Simulation summary

Sr2HfSnO6 (P4/mmm) | DFT (r2SCAN) | calculated band gap 3.52 eV